monoclinic Hf<sub>15</sub>NbGe<sub>16</sub> (space group Cm) was studied in a learned potential, quasi-harmonic to first order, on a structure that the potential relaxed and DFT didn't, where its MLIP-predicted CLTE at T = 300 K, averaged over the three axes equals 9.0 ppm/°C, its mean linear thermal expansion coefficient from 300 to 1000 K predicted by a machine-learning potential equals 9.3 ppm/°C, its Grüneisen γ (300 K, ML potential) equals 1.74 and its (∂P/∂T)_V at 300 K from a machine-learned interatomic potential equals 3.78 MPa/K.